Calculated properties

- trigonal La1 Pd2 Sb2 Zr1 [P-3m1]: r2SCAN+SOC formation energy -1.02 eV per atom
- triclinic Nb1 Ta1 V5 [P-1]: hybrid DFT (HSE06) formation energy 0.03 eV per atom
- monoclinic Cd1 Cu4 Hg1 O8 Si2 [Pm]: DFT (r2SCAN) formation energy -1.45 eV per atom
- tetragonal Ga1 Ru3 Ti2 [P4/mmm]: DFT (r2SCAN) formation energy -0.74 eV per atom
- rhombohedral Au1 Ba1 In1 Zn1 [R3m]: r2SCAN+SOC (remark: doubtful: it includes the strain energy of another functional's geometry) formation energy -0.51 eV per atom
- monoclinic In1 S1 Te1 [P21/c]: DFT-PBEsol formation energy -0.37 eV per atom
- monoclinic Cd1 Se2 Te3 Zn4 [Cm]: DFT (r2SCAN) formation energy -0.65 eV per atom
- Li4Ba2Cd4Si3Ge [Cm]: DFT (r2SCAN) (remark: doubtful: it includes the strain energy of another functional's geometry) formation energy -0.38 eV per atom
- tetragonal Ni1 P2 Y1 [I-4m2]: OFR2 (remark: doubtful: it includes the strain energy of another functional's geometry) formation energy -1.12 eV per atom
- orthorhombic Bi1 Br1 O2 Sn1 [Fmm2]: DFT (r2SCAN) formation energy -1.33 eV per atom
- hexagonal Cu1 Se2 [P63/mmc]: SCAN+rVV10 (remark: doubtful: it includes the strain energy of another functional's geometry) formation energy -0.09 eV per atom [experimental value: Cu1 Se2 (phase not stated): formation enthalpy -10.3 kcal/mol, or -0.149 eV/atom (298 K)]
- rhombohedral Pb4 S2 Se1 Te1 [R-3m]: r2SCAN+rVV10 formation energy -0.65 eV per atom